First-principles data

Calculations on a C atom (in C3H8ClOSi; bonded to 3 H and C) of the adsorbed product of the step O-Si(nPr)Cl2* + H2O → O-Si(nPr)Cl(OH)* + HCl (earlier: Si(nPr)Cl3 binds at O-H and loses Cl as HCl) on a-SiO$_2$ functionalized with OH at 4.1 groups/nm² (θ = 0.69 nm⁻²) with HSE06 ΔSCF on r2SCAN+rVV10 geometries (remark: not checked against measurements; one small patch, and a learned potential made the glass; the surface is metastable, as it has a lower form; the product may have lower forms) yield a core-level C 1s binding-energy shift (relative to C bonded to 3 H and C in gaseous Si(nPr)Cl3) of -0.67 eV.
Calculations on randomly located carbon vacancy defects (V_C) in titanium monocarbide in Fm-3m (c = 12.0/100 per lattice site, or 24% relative to C sites only) with GGA-PBEsol yield a N(E$_F$) of 0.39 states/(eV atom).
With HSE06 on r2SCAN geometries, we obtain for a Zn atom (bonded to 4 O; 3.42 Å from the defect) at interstitial H (charge +1; as a hydroxyl; nearest metals Zn at 2.6 Å, In at 2.7 Å, In at 2.8 Å, Ga at 3.2 Å and Ga at 3.2 Å) in amorphous InGaZnO4 of low density (5.53 g/cm³) (remark: such values missed their lab check; a learned potential made the glass; includes a lasting rearrangement of the glass) an electric quadrupole interaction constant C_Q(⁶⁷Zn) of 39.3 MHz.
With RPBE, we obtain for an interstitial nitrogen atom (N$_\text{i}$) in Al$_2$Sc in Fd-3m (remark: not checked against measurements) a formation energy relative to the most stable N site in the extreme Al-rich limit, where a native defect has zero formation energy of 0.00 eV, a formation energy relative to the most stable N site in the extreme Sc-rich limit, where a native defect has zero formation energy of 0.00 eV and a formation energy relative to the most stable N site, at the midpoint of the chemical potential range of 0.00 eV.
Calculations on Ce-doped tetragonal HfO$_2$ (P42/nmc) with 6.25% of the cation sites substituted (relaxed lattice parameters and positions (zero stress), one Hf$_{30}$Ce$_2$O$_{64}$ SQS, no configurational averaging) with r2SCAN+rVV10 yield an effective coordination number of Ce of 7.6, an average first-shell bond length of Ce of 2.291 angstrom, an effective coordination number of Hf of 6.6, an average first-shell bond length of Hf of 2.142 angstrom, an effective coordination number of O of 3.3 and an average first-shell bond length of O of 2.150 angstrom.
Calculations on a single phosphorus atom on a perfect, unsupported monolayer of hexagonal BN (in its as-landed position) with HSE06-D3(BJ) on r2SCAN+rVV10 geometries yield a net magnetic moment of 3 μB and a calculated band gap at Γ for a periodic sheet of 72 atoms of 3.55 eV.
Calculations on an interstitial nitrogen atom (N$_\text{i}$) in molybdenum disilicide in I4/mmm with r²SCAN yield a relaxation volume V$_{rel}$ calculated with a supercell of 225 lattice sites of 10.4 Å^3, a minimum interatomic distance between the defect atom and Si of 1.75 angstrom and a QTAIM charge of the N defect atom of -2.16 e.
With r2SCAN+rVV10//rev-vdW-DF2, we obtain for BHOC(CH$_3$)(CHC(CH$_3$)(O)) on the (111) surface of rhodium (remark: the same calculation in rev-vdW-DF2 missed its lab check; the slab's lower magnetic state isn't used) an E$_f$ (vs. BH$_3$(g), H$_2$O(g), CH$_4$(g), H$_2$(g)) of 1.70 eV.
Calculations on nickel substituting for tin (NiSn) in rutile stannic oxide (in the q = 0 charge state) with r²SCAN (remark: such values missed their lab check, which had only other elements) yield an initial-state contribution to the Sn 3d XPS binding-energy shift from the pristine crystal, averaged over 2 atoms 3.1 Å from the defect centre of -0.01 eV, an initial-state contribution to the Sn 3d XPS binding-energy shift from the pristine crystal, averaged over 3 atoms 3.7 Å from the defect centre of 0.01 eV and an initial-state shift in Sn 3d core-electron binding energy (ΔCEBE) from its perfect-crystal value, for a single atom 4.8 Å from the defect center of -0.03 eV.
With rev-vdW-DF2, we obtain for the surface step CHCHCHCHC* + O* → CCHCHCHC* + OH* on the (0001) face of ruthenium (remark: not checked against measurements) an energy change of the surface reaction, each species adsorbed on its own of 0.31 eV.
Calculations on PbTiO$_3$ crystallized in a perovskite lattice ((001) film at 0% biaxial strain, space group Amm2) with LDA (remark: not checked against measurements) yield an energy cost of straining the stress-free cell of 13.4 meV per formula unit and a mean of the two in-plane principal stresses (tension taken as positive) of -0.5 GPa.
Calculations on palladium substituting for hafnium (PdHf) in monoclinic hafnia (spin-polarized, total moment 0 μB at charge state 0 and 1 μB at charge state -1) with HISS (remark: the host also self-traps holes; such barriers missed their lab check, and real ones can be far lower) yield a classical hole trapping barrier from configuration-coordinate potential energy curves, defect charge -1 before capture of 0.42 eV and a hole capture barrier from Marcus theory (initial charge state -1) of 0.32 eV.